Within r²SCAN+rVV10, initially bare tetragonal SrTiO3(001), TiO2-ended, after replacing 2.5 O per nm² by S (surface unit cell of 1.21 nm²) (remark: a rebuilt layer, which a real surface needn't reach; from a provisional projection) is found to have a mean ICOHP of the intact back bonds to O before the modification (surface Sr bonded to 1 S of the added atoms) of -0.57 eV and a mean ICOHP of the intact back bonds to O after the modification (surface Sr bonded to 1 S of the added atoms) of -0.57 eV.
Within r²SCAN+rVV10, hydroxylated α-Al2O3(1-102), with 4.1 terminal OH and 4.1 bridging OH per nm², after adsorbing 4.9 HCl per nm² (surface unit cell of 1.22 nm²) (remark: from a provisional projection; the starting surface has a lower form) is found to have a mean ICOHP of the intact back bonds to O before the modification (surface Al bonded to 1 Cl of the added atoms) of -4.88 eV and a mean ICOHP of the intact back bonds to O after the modification (surface Al bonded to 1 Cl of the added atoms) of -4.46 eV.
Within r²SCAN+rVV10, 3.0 HCl/nm² adsorbed on hydroxylated monoclinic ZrO2(-111) with an initial bridging-OH coverage of 4.5 nm⁻² (surface unit cell of 1.33 nm²) (remark: a rebuilt layer, which a real surface needn't reach; from a provisional projection) is found to have a mean ICOHP of the intact back bonds to O before the modification (surface Zr bonded to 1 Cl of the added atoms) of -4.06 eV and a mean ICOHP of the intact back bonds to O after the modification (surface Zr bonded to 1 Cl of the added atoms) of -4.08 eV.